With r²SCAN, we obtain for substitutional Sb on the Te site in alpha-germanium telluride (1 in 16) (remark: doubtful) a cell length c of 11.20 angstrom.
With PBE+D4, we obtain for the (10-11) surface of Au4Ag in R-3m (7.6 Å film) (remark: doubtful: it includes the strain energy of another functional's geometry) a surface energy per unit area of 1.47 J m⁻².
With PBE, we obtain for W3VS8 in Pmm2 (remark: doubtful: it includes the strain energy of another functional's geometry) an enthalpy of formation of -0.88 eV/atom.
With WC, we obtain for a sheet of Ga<sub>4</sub>Se<sub>3</sub>S (remark: doubtful: it includes the strain energy of another functional's geometry) an alloy formation energy referenced to the corresponding GaSe and GaS sheets of 5.384 meV atom⁻¹.
Calculations on a neutral Ge interstitial in β-Ge3N4 in P63/m (42-atom cell, N-rich) with PBE (remark: doubtful: it includes the strain energy of another functional's geometry) yield an E<sub>form</sub> of 4.80 eV.
With r²SCAN, we obtain for substitutional Sb on the S site (next to 1 Mg and 3 Zn) in Zn<sub>2</sub>Mg<sub>2</sub>S<sub>3</sub>Se in P3m1 (under +1.6% of biaxial strain in the (0001) plane (on the ordered crystal's own axes), 16.7% Sb) (remark: doubtful) a net spin magnetic moment per cell of 0.306 μB and a largest local magnetic moment (spin contribution) of 0.127 μB.
With LDA, we obtain for LaYCl6 in P-6 a computed VBM–CBM gap of 3.86 eV.
With RPBE, we obtain for a sheet of HfSSe in P3m1 (2 layers) an E<sub>vac</sub> − E<sub>CBM</sub> of 4.92 eV.
Calculations on the (010) face of Ba<sub>3</sub>P<sub>4</sub> in Fdd2 (18.3 Å film) with PBE+D4 (remark: doubtful: it includes the strain energy of another functional's geometry) yield a surface energy per unit area of 0.58 J m⁻².
Calculations on the (11-20) surface of InAlN2 in P3m1 (6.6 Å film) with PBE0@PBE yield a computed lowest direct band-gap energy E<sub>dir</sub> of 2.873 eV. When Al0.5In0.5N (alloy, wurtzite, P63mc) is measured, the optical gap is 2.56 eV (film, sputtered on sapphire, degenerate n-type 10^20-10^21 cm-3, Burstein-Moss shifted).
With r²SCAN, we obtain for substitutional Ti on the Nb site in IrNbTa<sub>2</sub> in Fm-3m (1 in 8) a density of states within about 0.4 eV of the Fermi energy of 0.480 states/eV per atom.
Calculations on the (11-20) face of TaHfCN in R3m (7.9 Å film) with PBEsol yield a mean nearest-neighbour distance of 2.120 angstrom, a distance between the top and bottom atomic planes of the slab of 6.365 angstrom and a separation of the closest pair of atoms of 2.057 angstrom.
Calculations on the (11-20) face of SnGe<sub>4</sub>SeTe<sub>4</sub> in R3m (4.2 Å film) with PBEsol yield a surface energy per unit area of 0.29 J m⁻².
Calculations on TiSi in P63/mmc with PBEsol yield a volume of 16.5 Å3/atom.
Calculations on substitutional vanadium on the Ge site (5-fold site) in GeO<sub>2</sub> (germanium dioxide) in C2/m (1 in 12) with HSE06+D3(BJ)-ATM (remark: doubtful) yield a computed largest energy gap near the Fermi level of 2.753 eV. In the lab, undoped GeO2 (rutile, P42/mnm) shows a band gap of 4.68 eV.
Calculations on substitutional Ta on the W site in a sheet of MoWS<sub>3</sub>Te (25% Ta) with r²SCAN yield a z<sub>max</sub> − z<sub>min</sub> of the atomic positions of 3.487 angstrom, an average distance from the dopant site to its 4 nearest neighbors of 2.437 angstrom and a change in the in-plane area per atom of 1.871 %.